Calculated properties

Task: estimate the r²SCAN+rVV10 result for a single Ni adatom on free-standing pristine monolayer 1H-MoS2 under 6% biaxial tensile strain (as adsorbed).
Answer: Bader charge of Ni 0.31 e, Hirshfeld moment of Ni 0.00 μB, net spin moment 0 μB, shortest Ni-S distance 2.08 Å and shortest Ni-Mo distance 2.71 Å

Task: estimate the r²SCAN on r²SCAN+rVV10 geometries result for a surface Ni atom (bonded to 6 Al and 4 Ni, and to Si of the adsorbate; 0.1 Å below the adsorbate-free surface's top heavy atom) beside reacted SiCl4 (split into Cl3Si (on Al and Ni) and Cl (on Al and Ni)) on clean NiAl(110) surface (θ = 1.08 nm⁻²) (remark: other products may be lower).
Answer: Bader charge of Ni (ground state) -1.90 e and Bader charge of Ni (with the core hole, counting its charge) -1.09 e

Q: What does r²SCAN on r²SCAN+rVV10 geometries give for a surface Ni atom (bonded to H and 4 Si, and to Si of the adsorbate; 0.2 Å above the adsorbate-free surface's top heavy atom) beside intact adsorbed SiH3(NiPr2) on clean (010)-oriented NiSi surface (Pnma convention, b shorter than a and c) (θ = 0.89 nm⁻²) (remark: the thin slab distorts; the surface is metastable, as it has a lower form)?
A: The Bader charge of Ni (ground state) is -0.56 e and the Bader charge of Ni (with the core hole, counting its charge) is -0.16 e.

Task: estimate the DFT-r2SCAN result for nickel diffusing by the vacancy mechanism in WC [#187] (replacing carbon, with a carbon-site vacancy as its partner).
Answer: Bader charge of Ni (in the lowest state) -0.89 e, magnetic moment of Ni (in the lowest state) 0.0 μB, relaxation volume (in the lowest state) 8.4 Å³, shortest Ni-C distance (in the lowest state) 2.03 Å and shortest Ni-W distance (in the lowest state) 2.22 Å

Q: What does r²SCAN on r²SCAN+rVV10 geometries give for a surface Ni atom (bonded to 12 Ni; 1.7 Å below the surface's top heavy atom; one of 16 alike) of uncovered (100) face of nickel?
A: The Bader charge of Ni (ground state) is 0.01 e, the Bader charge of Ni (with the core hole, counting its charge) is 0.17 e, the local spin moment of Ni (ground state) is 0.75 μB and the local spin moment of Ni (with the core hole) is -0.04 μB.

Q: What does DFT-r2SCAN give for interstitial nickel diffusion in Mo2C [#60] (a < c < b)?
A: The Bader charge of Ni (in the lowest state) is -0.45 e, the magnetic moment of Ni (in the lowest state) is 0.0 μB, the relaxation volume (in the lowest state) is 11.2 Å³, the shortest Ni-C distance (in the lowest state) is 2.05 Å and the shortest Ni-Mo distance (in the lowest state) is 2.29 Å.

Task: estimate the DFT-r2SCAN result for Ni migration by the vacancy mechanism in TiSi2 [Fddd] (on Si's site, paired with a vacancy of Si, axes a < b < c).
Answer: Bader charge of Ni (in the lowest state) -0.55 e, magnetic moment of Ni (in the lowest state) 0.0 μB, relaxation volume (in the lowest state) -0.8 Å³, shortest Ni-Si distance (in the lowest state) 2.42 Å and shortest Ni-Ti distance (in the lowest state) 2.52 Å

Task: estimate the DFT-r2SCAN result for Ni on N's site in TaN [P-6m2].
Answer: Bader charge of Ni -0.93 e, magnetic moment of Ni 0.11 μB, relaxation volume 9.9 Å³, shortest Ni-Ta distance 2.32 Å and shortest Ni-N distance 2.94 Å

Task: estimate the DFT-r2SCAN result for nickel diffusing by the vacancy mechanism in TiC [#225] (replacing carbon, with a carbon-site vacancy as its partner).
Answer: Bader charge of Ni (at the transition state) -0.75 e, magnetic moment of Ni (at the transition state) 0.0 μB, relaxation volume (at the transition state) 14.1 Å³, shortest Ni-C distance (at the transition state) 1.94 Å and shortest Ni-Ti distance (at the transition state) 2.23 Å

Q: What does r²SCAN+rVV10 give for one Ni atom on free-standing monolayer h-BN with a single N vacancy (where it lands from below)?
A: The Bader charge of Ni is -0.58 e, the Hirshfeld moment of Ni is 0.59 μB, the net spin moment is 1 μB and the shortest Ni-B distance is 1.88 Å.

Task: estimate the DFT-r2SCAN result for a nickel-for-aluminum substitution in Al3Sc [#221].
Answer: Bader charge of Ni -1.17 e, magnetic moment of Ni 0.0 μB, relaxation volume -5.8 Å³, shortest Ni-Al distance 2.77 Å and shortest Ni-Sc distance 2.92 Å

Q: What does r²SCAN+rVV10 give for a single Ni adatom on free-standing pristine monolayer 1H-WSe2 under 6% biaxial tensile strain (as adsorbed)?
A: The Bader charge of Ni is -0.06 e, the Hirshfeld moment of Ni is 0.00 μB, the net spin moment is 0 μB, the shortest Ni-Se distance is 2.34 Å and the shortest Ni-W distance is 2.36 Å.

Task: estimate the r²SCAN+rVV10 result for one Ni atom on defect-free freestanding single-layer 1T-ZrS2 (as adsorbed).
Answer: Bader charge of Ni 0.28 e, Hirshfeld moment of Ni 0.00 μB, net spin moment 0 μB, shortest Ni-S distance 2.16 Å and shortest Ni-Zr distance 2.79 Å

Task: estimate the DFT-r2SCAN result for substitutional Ni on the Al sublattice at an anti-phase boundary on (112) in RuAl [#221] (displacement vector 1/2[11-1], after lateral displacement from the ideal structure).
Answer: Bader charge of Ni (on the site nearest the fault plane) -0.53 e, distance from Ni to its nearest atom (on the site nearest the fault plane) 2.448 Å, Bader charge of Ni (far from the fault) 0.06 e, distance from Ni to its nearest atom (far from the fault) 2.546 Å and relaxation volume (far from the fault) -2.4 Å³

Task: estimate the r²SCAN+rVV10 result for one Ni atom on free-standing monolayer 1T-SnS2 with one S vacancy in the upper face (where it lands from above).
Answer: Bader charge of Ni 0.26 e, Hirshfeld moment of Ni 0.00 μB, net spin moment 0 μB, shortest Ni-S distance 2.07 Å and shortest Ni-Sn distance 2.37 Å

Q: What does DFT-r2SCAN give for an extra Ni atom in organosilicate glass (SiCOH) with two methyl groups to three Si (charge +2, mean over cells' lowest sites) (remark: the glass is a bond-switching model)?
A: The Bader charge of Ni is 1.35 e and the net spin moment is 2 μB.

Q: What does DFT-r2SCAN give for Ni substituting for Ti at the unstable stacking fault for 1/2[1-10] slip on (110) in TiN [#225]?
A: The Bader charge of Ni (on the site nearest the fault plane) is 0.75 e, the distance from Ni to its nearest atom (on the site nearest the fault plane) is 1.979 Å, the Bader charge of Ni (far from the fault) is 1.08 e, the distance from Ni to its nearest atom (far from the fault) is 2.119 Å and the relaxation volume (far from the fault) is -0.6 Å³.

Task: estimate the DFT-r2SCAN result for nickel diffusing by the vacancy mechanism in WSi2 [#139] (replacing tungsten, with a tungsten-site vacancy as its partner).
Answer: Bader charge of Ni (in the lowest state) -0.21 e, magnetic moment of Ni (in the lowest state) 0.0 μB, relaxation volume (in the lowest state) -4.8 Å³, shortest Ni-Si distance (in the lowest state) 2.39 Å and shortest Ni-W distance (in the lowest state) 3.03 Å

Q: What does DFT-r2SCAN give for nickel diffusing by the vacancy mechanism in Re [#194] (replacing rhenium, with a rhenium-site vacancy as its partner)?
A: The Bader charge of Ni (at the transition state) is -0.05 e, the magnetic moment of Ni (at the transition state) is 0.0 μB, the relaxation volume (at the transition state) is -5.6 Å³ and the shortest Ni-Re distance (at the transition state) is 2.38 Å.

Task: estimate the DFT-r2SCAN result for nickel on a tungsten site at a coherent twin boundary (CTB) on (112) in W [#229].
Answer: Bader charge of Ni (on the site nearest the fault plane) -0.33 e, distance from Ni to its nearest atom (on the site nearest the fault plane) 2.704 Å, Bader charge of Ni (far from the fault) -0.32 e, distance from Ni to its nearest atom (far from the fault) 2.737 Å and relaxation volume (far from the fault) -3.9 Å³

Q: What does r²SCAN+rVV10 give for one Ni atom on a free-standing GaSe monolayer missing one Se atom from its upper face (adatom site after deposition from below)?
A: The Bader charge of Ni is 0.04 e, the Hirshfeld moment of Ni is 0.00 μB, the net spin moment is 0 μB, the shortest Ni-Ga distance is 2.34 Å and the shortest Ni-Se distance is 2.35 Å.

Task: estimate the DFT-r2SCAN result for nickel diffusing by the vacancy mechanism in Ta2N [#162] (replacing tantalum, with a tantalum-site vacancy as its partner).
Answer: Bader charge of Ni (in the lowest state) 0.05 e, magnetic moment of Ni (in the lowest state) 0.0 μB, relaxation volume (in the lowest state) -7.2 Å³ and shortest Ni-N distance (in the lowest state) 1.94 Å

Task: estimate the DFT-r2SCAN result for a nickel-for-nitrogen substitution in HfN [#225].
Answer: Bader charge of Ni -2.03 e, magnetic moment of Ni 0.0 μB, relaxation volume 10.3 Å³ and shortest Ni-Hf distance 2.35 Å

Q: What does r²SCAN+rVV10 give for single Ni atom on suspended single-layer 1T-TiS2 with one V_S in the top face (adatom site after deposition from below)?
A: The Bader charge of Ni is 0.13 e, the shortest Ni-S distance is 2.09 Å and the shortest Ni-Ti distance is 2.56 Å.

Q: What does DFT-r2SCAN give for nickel diffusing by the vacancy mechanism in TiTaN2 [#141] (ordered-alloy cell, substitutional defect at N as a complex with a N monovacancy)?
A: The Bader charge of Ni (at the transition state) is -1.53 e, the magnetic moment of Ni (at the transition state) is 0.0 μB, the relaxation volume (at the transition state) is 11.8 Å³, the shortest Ni-Ti distance (at the transition state) is 2.23 Å and the shortest Ni-Ta distance (at the transition state) is 2.29 Å.

Q: What does DFT-r2SCAN give for nickel at an interstitial site in Ta2C [#164]?
A: The Bader charge of Ni is -1.58 e, the magnetic moment of Ni is 0.0 μB, the relaxation volume is 14.0 Å³, the shortest Ni-Ta distance is 2.26 Å and the shortest Ni-C distance is 2.51 Å.

Q: What does DFT-r2SCAN give for nickel at an interstitial site in monoclinic HfO2 (charge 0, atom: Ni with 4 O at 1.87 to 2.31 Å and 5 Hf at 2.59 to 2.75 Å, part of the defect)?
A: The Bader charge of Ni (ground state) is 0.27 e.

Task: estimate the rev-vdW-DF2 result for one nickel atom on an unsupported 1H-TaS2 monolayer with a pair of sulfur vacancies stacked directly above one another in the two faces (as adsorbed).
Answer: Bader charge of Ni -0.53 e, Hirshfeld moment of Ni 0.00 μB, net spin moment 0 μB and shortest Ni-Ta distance 2.45 Å

Task: estimate the r²SCAN+rVV10 result for one Ni atom on a free-standing InSe monolayer missing one Se atom from its upper face (adatom site after deposition from below).
Answer: Bader charge of Ni 0.06 e, Hirshfeld moment of Ni 0.00 μB, net spin moment 0 μB, shortest Ni-Se distance 2.38 Å and shortest Ni-In distance 2.55 Å

Task: estimate the DFT-r2SCAN result for nickel diffusing by the vacancy mechanism in ZrB2 [#191] (replacing zirconium, with a zirconium-site vacancy as its partner).
Answer: Bader charge of Ni (at the transition state) 0.00 e, magnetic moment of Ni (at the transition state) 0.0 μB, relaxation volume (at the transition state) -1.6 Å³, shortest Ni-B distance (at the transition state) 2.14 Å and shortest Ni-Zr distance (at the transition state) 2.63 Å

Task: estimate the r²SCAN+rVV10 result for 1T-PtS2 monolayer, free-standing, with adjacent upper-face and lower-face S vacancies at minimum separation and one Ni atom (as adsorbed).
Answer: Bader charge of Ni 0.37 e, Hirshfeld moment of Ni 0.36 μB, net spin moment 0 μB and shortest Ni-Pt distance 2.39 Å

Task: estimate the DFT-r2SCAN result for Ni substituting for Mo at the unstable stacking fault for 1/2[11-1] slip on (112) in Mo [#229].
Answer: Bader charge of Ni (on the site nearest the fault plane) -0.58 e, distance from Ni to its nearest atom (on the site nearest the fault plane) 2.543 Å, Bader charge of Ni (far from the fault) -0.46 e, distance from Ni to its nearest atom (far from the fault) 2.732 Å and relaxation volume (far from the fault) -4.1 Å³